* extra oxygen atom in an interstitial position near the SiO$_{2}$/SiC(1$\bar{1}$00) boundary (4H polytype), depth 1.8 Å in 4H-SiC (interface 2), coordination 1C+1Si for q = +2, 3Si for q = -2: HSE06 (remark: one site in one model) spin-only total magnetic moment of the supercell, charge state -2 0.00 μ_B, d(O–Si), shortest bond of the O atom, q = -2 1.734 Å, IAO partial charge on O (charge state -2) -0.96 e
* regular Si-Si bond + 2 Cl, SiO$_{2}$/Si(001) interface, model 2, located in Si, interface 1 at a distance of 1.9 Å: HSE06 (remark: one site in one model; the defect moves or rebonds away from this site; its rebonding leaves an atom further out short of a bond) spin-only total magnetic moment of the supercell, charge state +2 0.00 μ_B